Simulation summary

alpha-Al2O3 in R-3c, interstitial Ir, charge -2, spin 1/2, about C1 symmetry, nucleus: Ir with 4 Al at 2.21 to 2.53 Å and 4 O at 2.28 to 2.51 Å, part of the defect and with the most spin by r²SCAN on HSE06 geometries (remark: a lower, rearranged state exists) => atomic spin population (Voronoi partitioning) 0.639 electrons
In-Zn-O in the amorphous phase (In:Zn at. ratio 5:1), O atom (bonded to 4 In at 2.05 to 2.30 Å), pristine, quenched model 3 by LAK on r²SCAN geometries (remark: such values missed their lab check; a learned potential made the glass) => nuclear quadrupole coupling constant C_Q of ¹⁷O 2.04 MHz
beta-Ga2O3 in C2/m, O self-interstitial complexed with a Zr-on-Ga substitution, most stable geometry for each charge state by DFT (r2SCAN) (remark: not checked against measurements) => relaxation volume at charge +1, Fermi level at the top of the valence band 15.1 Å³, relaxation volume of the defect with charge +1, electron chemical potential at the CBM 22.3 Å³, gradient of formation energy against tensile biaxial strain, (001) plane, charge +1, p-type limit (E_F at VBM) -217 meV/%, formation energy change per unit tensile strain under [100] uniaxial stress, q = +1, E_F at the valence band maximum -24 meV/%
N DB with two Si back bonds near the Si3N4/GaN interfaces on the polar faces, 2.7 Å into the amorphous Si3N4 from interface 1, the Ga face, (0001), of GaN against Si3N4, total charge 0, reaction: N-H + H′2 → N-H′ + HH′ by RPBE (remark: one path at one site in one model; only one step of a longer route, starting from an intermediate; not checked against measurements) => reactant-state energy measured from the neutral passivated site and a gas-phase H2 molecule at infinite separation 1.17 eV